Calculated properties

| compound | system | functional | result |
|---|---|---|---|
| Pd3 adsorbed on clean wurtzite ZnO(10-10) | most stable structure that is 3D or stands on the surface | r2SCAN+rVV10 | shortest Pd-Pd distance within the cluster 2.42 Å; shortest distance to a surface O atom 2.16 Å; net Bader charge on the cluster 0.09 e; net Hirshfeld spin moment on the cluster 0.0 μB; adhesion energy against the free cluster frozen in this shape (positive if bound) 3.24 eV |
| cluster of 6 Pd atoms on a single layer of 1T-HfS2 | most stable structure that is 3D or stands on the surface | r2SCAN+rVV10 | shortest Pd-Pd distance within the cluster 2.72 Å; shortest distance to a surface S atom 2.20 Å; net Bader charge on the cluster 0.02 e; net Hirshfeld spin moment on the cluster 0.0 μB; adhesion energy against the free cluster frozen in this shape (positive if bound) 10.14 eV |